When an intermediate of the gas-phase ligand exchange MoO2I2 + AlH3 → MoH(O)2I + AlH2I (singlet, with both the old and the new bonds) is calculated with ωB97M-V//ωB97X-D3(BJ) (remark: not checked against measurements), the relative enthalpy ΔH at 298 K (isolated reactants taken as zero) is -81.5 kJ/mol.
We ran PBE0-D3(BJ)//ωB97X-D3(BJ) on the reactant complex of the gas-phase reaction Mo(CO)5 + Si(OH)(OSiH3)3 → MoH(OSi(OSiH3)3)(CO)5 (singlet; second reactant: a molecular model of a lone silanol; surface modeled: silica) (remark: not checked against measurements) and found that its relative enthalpy ΔH at 298 K (isolated reactants taken as zero) is -91.9 kJ/mol.
When the pre-reaction complex for the gas-phase abstraction reaction Ga(C2H5)3 + H → Ga(CH3CH)(C2H5)2 + H2 (doublet state) is calculated with PW6B95-D3(BJ)//ωB97X-D3(BJ) (remark: not checked against measurements), the relative enthalpy ΔH at 298 K (isolated reactants taken as zero) is -78.8 kJ/mol.
When an intermediate in the gas-phase formation of SnHCl and BH2Cl from SnCl2 and BH3 via ligand exchange (2S+1 = 1, both reactant-side and product-side bonds present) is calculated with PBE0-D3(BJ)//ωB97X-D3(BJ) (remark: not checked against measurements), the relative enthalpy ΔH at 298 K (isolated reactants taken as zero) is -90.9 kJ/mol.
We ran ωB97M-V//ωB97X-D3(BJ) on the reactant complex of the gas-phase protolysis In(CH3)3 + CH3OH → In(CH3O)(CH3)2 + CH4 (singlet) (remark: not checked against measurements) and found that its relative enthalpy ΔH at 298 K (isolated reactants taken as zero) is -46.9 kJ/mol.
When the product complex of the gas-phase ligand exchange Ni(tmeda)Cl2 + AlH3 → NiH(tmeda)Cl + AlH2Cl (triplet; tmeda: tetramethylethylenediamine) is calculated with PBE0-D3(BJ)//ωB97X-D3(BJ) (remark: not checked against measurements), the relative enthalpy ΔH at 298 K (isolated reactants taken as zero) is -153.1 kJ/mol.
We ran PBE0-D3(BJ)//ωB97X-D3(BJ) on an intermediate of the gas-phase ligand exchange IrF6 + BH3 → IrHF5 + BH2F (quartet, whose only reacting bonds are the old Ir-F and the new B-F) (remark: not checked against measurements; strong spin-orbit coupling is left out) and found that its relative enthalpy ΔH at 298 K (isolated reactants taken as zero) is -62.8 kJ/mol.
When an intermediate in the gas-phase formation of MoH(O)Cl2 and Al(CH3)2Cl from MoOCl3 and AlH(CH3)2 via ligand exchange (doublet, with both the old and the new bonds) is calculated with PBE0-D3(BJ)//ωB97X-D3(BJ) (remark: not checked against measurements), the relative enthalpy ΔH at 298 K (isolated reactants taken as zero) is -166.0 kJ/mol.
When the product complex of the gas-phase ligand exchange Co(CH2CHCH2)(CO)3 + SiH3N(CH3)2 → Co(N(CH3)2)(CO)3 + SiH3CH2CHCH2 (singlet state) is calculated with PW6B95-D3(BJ)//ωB97X-D3(BJ) (remark: not checked against measurements), the relative enthalpy ΔH at 298 K (isolated reactants taken as zero) is 103.1 kJ/mol.
When the post-reaction complex for the gas-phase ligand metathesis ZrCl4 + Zn(C2H5)2 → Zr(C2H5)Cl3 + Zn(C2H5)Cl (singlet state) is calculated with PBE0-D3(BJ)//ωB97X-D3(BJ) (remark: not checked against measurements), the relative enthalpy ΔH at 298 K (isolated reactants taken as zero) is -56.4 kJ/mol.
We ran PBE0-D3(BJ)//ωB97X-D3(BJ) on the product complex of the gas-phase silylation AlH(CH3)2 + Si2Cl6 → AlH(SiCl3)(CH3) + SiCl3CH3 (singlet) (remark: not checked against measurements) and found that its relative enthalpy ΔH at 298 K (isolated reactants taken as zero) is -80.5 kJ/mol.
We ran r²SCAN-D4//ωB97X-D3(BJ) on the reactant complex of the gas-phase reaction Ru(EtCp)(dmpd) + Si(OH)4 → Ru(OSi(OH)3)(dmpd) + EtCpH (singlet; second reactant: a molecular model of a silanol, in a model with no Si-H; surface modeled: silica; EtCpH: 1-ethylcyclopentadiene, dmpd: 2,4-dimethylpentadienyl) (remark: not checked against measurements) and found that its relative enthalpy ΔH at 298 K (isolated reactants taken as zero) is -38.1 kJ/mol.
When the reactant complex of the gas-phase oxidative addition Co(CO)2(NO) + CH3OH → CoH(CH3O)(CO)2(NO) (singlet) is calculated with PBE0-D3(BJ)//ωB97X-D3(BJ) (remark: not checked against measurements; spin-contaminated), the relative enthalpy ΔH at 298 K (isolated reactants taken as zero) is -58.8 kJ/mol.
We ran PW6B95-D3(BJ)//ωB97X-D3(BJ) on the reactant complex of the gas-phase oxidative addition Ir(acac) + HCl → IrH(acac)Cl (singlet; acac: acetylacetonate) (remark: not checked against measurements) and found that its relative enthalpy ΔH at 298 K (isolated reactants taken as zero) is -86.3 kJ/mol.
When an intermediate in the gas-phase formation of NbH(CH3)3Cl and AlH2Cl from Nb(CH3)3Cl2 and AlH3 via ligand exchange (2S+1 = 1, both reactant-side and product-side bonds present) is calculated with r²SCAN-D4//ωB97X-D3(BJ) (remark: not checked against measurements), the relative enthalpy ΔH at 298 K (isolated reactants taken as zero) is -104.9 kJ/mol.
We ran PBE0-D3(BJ)//ωB97X-D3(BJ) on the reactant complex (RC) of the protolysis WCl5(g) + CH3OH(g) → W(CH3O)Cl4(g) + HCl(g) (doublet state) (remark: not checked against measurements; strong spin-orbit coupling is left out) and found that its relative enthalpy ΔH at 298 K (isolated reactants taken as zero) is -76.9 kJ/mol.